DFT results

wurtzite GaN, Ca_Ga–V_N pair, charge +1, spin 1/2, about Cs symmetry, nucleus: Ga with 3 N at 1.88 to 1.90 Å, with the most spin, mean of 2 alike by PBEsol on HSE06 geometries -> quadrupole coupling eQVzz/h of ⁶⁹Ga 74.2 MHz, net spin on the atom (in its Voronoi cell) 0.167 electrons
wurtzite ZnO, vacancy-assisted diffusion of substitutional S on O sites, path: the lowest for long-range travel within one plane, charge +2 by GGA-PBEsol (remark: a rival form or path lies close; not checked against measurements) -> lowest principal value of the saddle's elastic dipole less the ground state's orientation average (positive if it expands the crystal) -9.6 eV, middle principal value of the saddle's elastic dipole less the ground state's orientation average (positive if it expands the crystal) -4.0 eV, highest principal value of the saddle's elastic dipole less the ground state's orientation average (positive if it expands the crystal) -0.3 eV
the reaction H2* → 2 H* on Al-terminated γ-TiAl(110) precovered with 11.0 Cl per nm², 1.37 nm² cell by optB88-vdW//rev-vdW-DF2 (remark: the same calculation in rev-vdW-DF2 missed its lab check on clean surfaces' barriers; the surface itself rearranges; the layer rearranges into a lower form than its reference; the layer has a lower arrangement that the search missed; the barrier may be too high, as the path starts above the reactants' lowest state; counts from the reactant's rearranged layer; the top may be too high, as its layer is in a higher form than the reactant's; may include a further rebuilding of the surface; the layer is metastable; the saddle is mainly another motion than the bond's breaking) -> activation barrier from the adsorbed reactant 1.77 eV
OH on Mo(321) with 6.3 preadsorbed Br atoms per nm², 1.11 nm² cell by RPBE//rev-vdW-DF2 (remark: the same calculation in rev-vdW-DF2 missed its lab check on clean surfaces) -> formation energy (against H2O(g) and H2(g)) -0.82 eV, change in adsorption energy from the clean surface (positive if weaker) 0.63 eV
aminated monoclinic HfO2(001), with 3.8 bridging NH2 and 3.8 bridging OH per nm², band of the symmetric Hf-N stretch of NH bonded to two Hf and Mo (mixed with the antisymmetric Hf-O stretch of O bonded to two Hf and Mo; one mode per cell) at the reacting site after the step N-H* + MoO2Cl2 → N-MoO2Cl* + HCl, 1.1 nm² cell by GGA-PBEsol (remark: not checked against measurements; the product may have lower forms; less sure, as it couples to atoms that were held) -> infrared intensity (per cell, field normal to the surface) 0.6 km/mol
In₂O₃ in the amorphous phase, O atom (bonded to 4 In at 2.14 to 2.28 Å), defect-free, quenched sample 7 by LAK on r2SCAN geometries (remark: such values missed their lab check; a learned potential made the glass) -> quadrupole coupling C_Q of ¹⁷O 1.80 MHz
amorphous Ga-Zn oxide (Ga:Zn = 2:1), Ga atom (bonded to 4 O; 3.85 Å from the defect) at an O vacancy holding one H (charge -1; as H on metal; the missing O was bonded to 2 Ga and 1 Zn; nearest metals Ga at 1.6 Å, Zn at 1.8 Å, Ga at 3.1 Å, Zn at 3.4 Å and Ga at 3.5 Å) by r²SCAN (remark: such values missed their lab check; a learned potential made the glass; metals trap two of the electrons) -> quadrupole coupling C_Q of ⁷¹Ga -17.2 MHz, field-gradient asymmetry η 0.15
diamond cubic Si, Bi_Si–Nᵢ pair, in its lowest form at each charge by HSE -> relaxation volume (charge 0) 22.9 Å³, slope of the formation energy with tensile biaxial strain in the (001) plane (charge 0, minimum over orientations) -204 meV/%, slope of the formation energy with tensile biaxial strain in the (001) plane (charge 0, maximum over orientations) -120 meV/%, slope of the formation energy with tensile strain under uniaxial stress along [110] (charge 0, minimum over orientations) -140 meV/%, slope of the formation energy with tensile strain under uniaxial stress along [110] (charge 0, maximum over orientations) -26 meV/%
rearranged amorphous InGaZnO₄ with OH, then modified by adding 5.2 HCl per nm², recoil ejection of H2O from the surface, kick along the outward normal to the group H2O as a whole, which has no covalent bonds to the surface and whose O lies 1.08 Å below the highest atom, 1.16 nm² cell at 0 K, one trajectory after a recoil of 1.122 eV by r2SCAN molecular dynamics (remark: may be off, as the trajectory didn't conserve energy well; a learned potential made the glass) -> gain in potential energy (at 16.3 fs) 0.26 eV, gain in potential energy (at 34.3 fs) 0.47 eV, gain in potential energy (at 55.3 fs) 0.66 eV, gain in potential energy (at 79.3 fs) 0.74 eV, gain in potential energy (at 106.3 fs) 0.79 eV, gain in potential energy (at 134.8 fs) 0.86 eV
clean Ta(110), surface Ta atom (bonded to 10 Ta, and to O of the adsorbate; 0.1 Å above the adsorbate-free surface's top heavy atom; one of 2 alike) beside intact adsorbed iPrOH, coverage 0.81 per nm² by r2SCAN on r2SCAN+rVV10 geometries (remark: at best metastable, as a reacted form is lower) -> Bader charge of Ta (ground state) 0.08 e, Bader charge of Ta (with the core hole, counting its charge) -0.62 e
amorphous indium gallium zinc oxide with an atomic ratio of In:Ga:Zn = 2:1:3, Zn atom (neighbours O at 1.91, 1.95, 2.12, 2.24 and 2.31 Å; nearest metal Zn at 2.67 Å; 3.49 Å from the defect) at an O vacancy (charge +2; the missing O was bonded to 3 In and 1 Zn; nearest metals In at 2.3 Å, In at 2.3 Å, In at 2.4 Å, Zn at 2.8 Å and Zn at 3.3 Å) by r²SCAN (remark: such values missed their lab check; a learned potential made the glass) -> quadrupole coupling C_Q of ⁶⁷Zn -15.9 MHz, field-gradient asymmetry η 0.58
amorphous gallium-zinc oxide (5:1 Ga:Zn), O atom (bonded to 2 Ga and 1 Zn; 2.84 Å from the defect) at interstitial H (charge -1; as H on metal; nearest metals Ga at 1.5 Å, Ga at 2.4 Å, Ga at 2.6 Å, Ga at 3.0 Å and Ga at 3.1 Å) by r²SCAN (remark: such values missed their lab check; a learned potential made the glass; usually not the lowest form at this charge) -> quadrupole coupling C_Q of ¹⁷O 4.88 MHz, field-gradient asymmetry η 0.63